Simulation summary

Rh thermal ALD on Rh(111) (precursor: RhCp(1,3-butadiene), reactant: NH<sub>3</sub>), doses: 10 Pa for 2 s then 100 Pa for 10 s, with 5 s purges / a mean-field microkinetic model on optB88-vdW//rev-vdW-DF2 (worse than guessing on published processes) (remark: this model missed its lab check; the precursor already loosens a ligand as it lands; the model has no sink for the precursor's carbon, so any that stays limits growth; no growth of Rh, with solid C favoured; that may be false, as this functional puts deposition too far uphill) / net Rh gain per ALD cycle at a substrate temperature of 200 °C 0.00 atoms/nm²